Calculated properties

r²SCAN gives Ba2Zn3Si (space group Fmmm) a total magnetic moment per atom of 0.00 Bohr magnetons per atom. r2SCAN+rVV10 predicts that orthorhombic La3As2Se (space group Immm, no. 71) has a total magnetic moment per atom of 0.00 Bohr magnetons per atom. r²SCAN predicts that monoclinic InAl7N8 (space group Cm, no. 8) has a total magnetic moment per atom of 0.00 Bohr magnetons per atom. r²SCAN predicts that orthorhombic Sr2GaSi (space group Amm2, no. 38) has a total magnetic moment per atom of 0.00 Bohr magnetons per atom. r²SCAN gives Ca3CTe (space group Pm-3m) a total magnetic moment per atom of 0.00 Bohr magnetons per atom. r²SCAN predicts that monoclinic WAs2 (space group C2/m, no. 12) has a total magnetic moment per atom of 0.00 Bohr magnetons per atom. r²SCAN gives monoclinic PtPbSb (space group P2/m, no. 10) a total magnetic moment per atom of 0.00 Bohr magnetons per atom. r2SCAN+rVV10 predicts that orthorhombic Y2P4O13 (space group C222_1, no. 20) has a total magnetic moment per atom of 0.00 Bohr magnetons per atom. r2SCAN+rVV10 gives monoclinic Rh4GeSb3 (space group Pm, no. 6) a total magnetic moment per atom of 0.00 Bohr magnetons per atom. r²SCAN predicts that cubic Sm2Hf2O7 (space group Fd-3m, no. 227) (remark: 4f moments left out) has a total magnetic moment per atom of 0.00 Bohr magnetons per atom. r²SCAN gives monoclinic Ba5Mg4Au4 (space group C2/m, no. 12) (remark: the magnetic order is undecided) a total magnetic moment per atom of 0.06 Bohr magnetons per atom. r²SCAN gives double perovskite Sr2ErTaO6 (remark: 4f moments left out) a total magnetic moment per atom of 0.00 Bohr magnetons per atom. HSEsol gives rhombohedral Ge38Sb7AsI8 (space group R3, no. 146) a total magnetic moment per atom of 0.00 Bohr magnetons per atom. r2SCANh predicts that Ag8Ga7AlO16 (space group P1) has a total magnetic moment per atom of 0.00 Bohr magnetons per atom. r²SCAN gives triclinic YMnIr (space group P1, no. 1) a total magnetic moment per atom of 0.02 Bohr magnetons per atom. r²SCAN predicts that tetragonal NbW4 (space group I4/m, no. 87) has a total magnetic moment per atom of 0.00 Bohr magnetons per atom. PBEsol gives monoclinic CuTaO3 (space group C2/m, no. 12) a total magnetic moment per atom of 0.00 Bohr magnetons per atom. r²SCAN gives hexagonal Zr5Sn3Si (space group P6_3/mcm, no. 193) a total magnetic moment per atom of 0.00 Bohr magnetons per atom. r²SCAN gives cubic In2V2O7 (space group Fd-3m, no. 227) (remark: the magnetic order is undecided) a total magnetic moment per atom of 0.18 Bohr magnetons per atom. r²SCAN gives hexagonal Hf2Mn3Ge (space group P6_3/mmc, no. 194) a total magnetic moment per atom of 0.00 Bohr magnetons per atom. r2SCAN+U predicts that orthorhombic NaLi2MnO4 (space group Pmn2_1, no. 31) has a total magnetic moment per atom of 0.25 Bohr magnetons per atom. r²SCAN gives monoclinic Sr2VN3 (space group C2/c, no. 15) a total magnetic moment per atom of 0.00 Bohr magnetons per atom. r²SCAN gives trigonal LaMgNi2Ge2 (space group P-3m1, no. 164) a total magnetic moment per atom of 0.00 Bohr magnetons per atom. r2SCAN+rVV10 predicts that orthorhombic Dy4HgSe2 (space group Cmcm, no. 63) (remark: 4f moments left out) has a total magnetic moment per atom of 0.00 Bohr magnetons per atom.